Simulation summary

DFT-LDA gives a neutral Mg vacancy (site 2 of 3) in Mg$_{3}$CdZn$_{2}$S$_{6}$ (magnesium cadmium zinc sulfide) in #160 (48-atom supercell, elemental reference states) (remark: doubtful: it includes the strain energy of another functional's geometry) a formation energy of 6.1 eV. DFT (r2SCAN) predicts that a neutral Ta vacancy (next to 2 Mo and 6 W) in Ta$_{6}$W$_{5}$Mo intermetallic in #71 (24-atom supercell, elemental reference states) has a formation energy of 5.2 eV. PET-OMat-S (machine-learned potential) predicts that neutral antisite Fe on the Si sublattice in Mn$_{4}$Fe$_{2}$GeSi in #115 (32-atom supercell, elemental reference states) has a formation energy of 2.1 eV. AM05 predicts that a neutral Ir-on-Hf antisite (site 1 of 3) in Hf6Ir5Rh in P-1 (24-atom cell, from the pure elements) (remark: doubtful: it includes the strain energy of another functional's geometry) has a formation energy of 3.1 eV. DFT (r2SCAN) predicts that a neutral Pb vacancy (site 1 of 4) in Pb$_{7}$S$_{2}$Se$_{2}$Te$_{3}$ in #12 (42-atom supercell, elemental reference states) has a formation energy of 2.4 eV. MACE-MPA-0 (machine-learned potential) gives a neutral S vacancy (site 2 of 2) in CsScS$_{2}$ (cesium scandium sulfide) in #160 (28-atom supercell, elemental reference states) a formation energy of 3.2 eV. DFT-LDA predicts that a neutral S vacancy (site 4 of 7) in Pt3SnSeS7 in Cm (24-atom cell, from the pure elements) (remark: doubtful: it includes the strain energy of another functional's geometry) has a formation energy of 2.6 eV. DFT (PBEsol) predicts that neutral antisite Sc on the Te sublattice (site 1 of 3) in Sc$_{5}$SiTe$_{5}$ in #2 (33-atom supercell, elemental reference states) has a formation energy of 2.1 eV. PET-OMat-S (machine-learned potential) predicts that a neutral Al vacancy (4-fold site) in In4Al2N5As in Cm (36-atom cell, from the pure elements) has a formation energy of 6.1 eV. DFT (r2SCAN) predicts that a neutral Au vacancy in Au$_{2}$SnSb$_{2}$ (gold tin antimonide) in #166 (35-atom supercell, elemental reference states) has a formation energy of 0.6 eV. DFT (PBEsol) predicts that a neutral native Au interstitial in Ca$_{2}$Pt$_{3}$AuGe$_{4}$ (calcium platinum gold germanide) in #115 (30-atom supercell, elemental reference states) has a formation energy of 1.7 eV. DFT (r2SCAN) predicts that the neutral Xe interstitial in Li$_{2}$Cu$_{2}$TeO$_{6}$ in #12 (33-atom supercell, elemental reference states) has a formation energy of 6.8 eV.